compound; space group; theory; result
VScB₄; P6/mmm, hexagonal; r²SCAN; "spin polarisation of the current, negative for the minority spin 0.00 %; lowest plasma frequency of any direction 2.87 eV; highest plasma frequency of any direction 4.27 eV; resistivity times mean free path 17.1 10⁻¹⁶ Ω m²; resistivity times mean free path, along the best axis 13.8 10⁻¹⁶ Ω m²; resistivity times mean free path, along the worst axis 32.6 10⁻¹⁶ Ω m²"
Ga₂InAu₂; P6₃/mmc, hexagonal; r2SCAN+rVV10; "spin polarisation of the current, negative for the minority spin 0.00 %; root-mean-square Fermi velocity 10.21 10⁵ m/s; lowest plasma frequency of any direction 4.61 eV; resistivity times mean free path 12.5 10⁻¹⁶ Ω m²; resistivity times mean free path, along the best axis 10.1 10⁻¹⁶ Ω m²; resistivity times mean free path, along the worst axis 23.5 10⁻¹⁶ Ω m²"
Ba2PbBiO6; C2/m; r²SCAN; "spin polarisation of the current, negative for the minority spin 0.00 %; lowest plasma frequency of any direction 3.34 eV; highest plasma frequency of any direction 3.53 eV; resistivity times mean free path 38.3 10⁻¹⁶ Ω m²; resistivity times mean free path, along the best axis 35.8 10⁻¹⁶ Ω m²; resistivity times mean free path, along the worst axis 40.3 10⁻¹⁶ Ω m²"
Ti3Ru; Fm-3m; r²SCAN; "spin polarisation of the current, negative for the minority spin 15 %; lowest plasma frequency of any direction 5.07 eV; highest plasma frequency of any direction 5.07 eV; resistivity times mean free path 10.2 10⁻¹⁶ Ω m²; resistivity times mean free path, along the best axis 10.2 10⁻¹⁶ Ω m²; resistivity times mean free path, along the worst axis 10.2 10⁻¹⁶ Ω m²"
InZnPd; Pnma, orthorhombic; r2SCAN+rVV10; "spin polarisation of the current, negative for the minority spin 0.00 %; root-mean-square Fermi velocity 10.00 10⁵ m/s; lowest plasma frequency of any direction 4.92 eV; resistivity times mean free path 12.3 10⁻¹⁶ Ω m²; resistivity times mean free path, along the best axis 9.1 10⁻¹⁶ Ω m²; resistivity times mean free path, along the worst axis 19.8 10⁻¹⁶ Ω m²"
InHfCu₂; Fm3̄m, cubic; r²SCAN; "spin polarisation of the current, negative for the minority spin 0.00 %; lowest plasma frequency of any direction 5.65 eV; highest plasma frequency of any direction 5.65 eV; resistivity times mean free path 12.5 10⁻¹⁶ Ω m²; resistivity times mean free path, along the best axis 12.5 10⁻¹⁶ Ω m²; resistivity times mean free path, along the worst axis 12.5 10⁻¹⁶ Ω m²"
HgSbAs; R3m, rhombohedral; r2SCAN+rVV10; "spin polarisation of the current, negative for the minority spin 0.00 %; root-mean-square Fermi velocity 6.24 10⁵ m/s; lowest plasma frequency of any direction 2.37 eV; resistivity times mean free path 51.0 10⁻¹⁶ Ω m²; resistivity times mean free path, along the best axis 43.2 10⁻¹⁶ Ω m²; resistivity times mean free path, along the worst axis 56.0 10⁻¹⁶ Ω m²"
GaSc₂C; P6₃/mmc, hexagonal; r²SCAN; "spin polarisation of the current, negative for the minority spin 0.00 %; lowest plasma frequency of any direction 0.67 eV; highest plasma frequency of any direction 4.49 eV; resistivity times mean free path 21.7 10⁻¹⁶ Ω m²; resistivity times mean free path, along the best axis 15.0 10⁻¹⁶ Ω m²; resistivity times mean free path, along the worst axis 181.0 10⁻¹⁶ Ω m²"
AlCa₃; Pnma, orthorhombic; r²SCAN; "spin polarisation of the current, negative for the minority spin 65 %; lowest plasma frequency of any direction 1.14 eV; highest plasma frequency of any direction 1.42 eV; resistivity times mean free path 85.6 10⁻¹⁶ Ω m²; resistivity times mean free path, along the best axis 75.7 10⁻¹⁶ Ω m²; resistivity times mean free path, along the worst axis 100.1 10⁻¹⁶ Ω m²"
Ni₂La₂Te; P6̄m2, hexagonal; r2SCAN+rVV10; "spin polarisation of the current, negative for the minority spin 0.00 %; root-mean-square Fermi velocity 2.26 10⁵ m/s; lowest plasma frequency of any direction 1.27 eV; resistivity times mean free path 24.6 10⁻¹⁶ Ω m²; resistivity times mean free path, along the best axis 19.1 10⁻¹⁶ Ω m²; resistivity times mean free path, along the worst axis 58.5 10⁻¹⁶ Ω m²"
Ti₂Si₃; Fmmm, orthorhombic; r²SCAN; "spin polarisation of the current, negative for the minority spin 0.00 %; lowest plasma frequency of any direction 2.11 eV; highest plasma frequency of any direction 2.63 eV; resistivity times mean free path 36.1 10⁻¹⁶ Ω m²; resistivity times mean free path, along the best axis 29.4 10⁻¹⁶ Ω m²; resistivity times mean free path, along the worst axis 43.6 10⁻¹⁶ Ω m²"
LiHfSe2; P-3m1; r2SCAN+rVV10; "spin polarisation of the current, negative for the minority spin 0.00 %; root-mean-square Fermi velocity 6.36 10⁵ m/s; lowest plasma frequency of any direction 1.86 eV; resistivity times mean free path 17.3 10⁻¹⁶ Ω m²; resistivity times mean free path, along the best axis 12.3 10⁻¹⁶ Ω m²; resistivity times mean free path, along the worst axis 89.8 10⁻¹⁶ Ω m²"
AlMoZr; Imma, orthorhombic; r²SCAN; "spin polarisation of the current, negative for the minority spin 0.00 %; lowest plasma frequency of any direction 4.02 eV; highest plasma frequency of any direction 4.38 eV; resistivity times mean free path 11.6 10⁻¹⁶ Ω m²; resistivity times mean free path, along the best axis 11.4 10⁻¹⁶ Ω m²; resistivity times mean free path, along the worst axis 11.9 10⁻¹⁶ Ω m²"
ScZr3N4; R-3m; r²SCAN; "spin polarisation of the current, negative for the minority spin 0.00 %; lowest plasma frequency of any direction 5.43 eV; highest plasma frequency of any direction 7.20 eV; resistivity times mean free path 9.9 10⁻¹⁶ Ω m²; resistivity times mean free path, along the best axis 8.6 10⁻¹⁶ Ω m²; resistivity times mean free path, along the worst axis 14.3 10⁻¹⁶ Ω m²"
Tc3Tl2S2; C2/m; r2SCAN+rVV10; "spin polarisation of the current, negative for the minority spin -28 %; root-mean-square Fermi velocity 2.82 10⁵ m/s; lowest plasma frequency of any direction 1.08 eV; resistivity times mean free path 27.3 10⁻¹⁶ Ω m²; resistivity times mean free path, along the best axis 15.9 10⁻¹⁶ Ω m²; resistivity times mean free path, along the worst axis 91.5 10⁻¹⁶ Ω m²"
Ga₃Sc₂; Fdd2, orthorhombic; r²SCAN; "spin polarisation of the current, negative for the minority spin 0.00 %; lowest plasma frequency of any direction 2.40 eV; highest plasma frequency of any direction 3.50 eV; resistivity times mean free path 17.5 10⁻¹⁶ Ω m²; resistivity times mean free path, along the best axis 14.3 10⁻¹⁶ Ω m²; resistivity times mean free path, along the worst axis 28.6 10⁻¹⁶ Ω m²"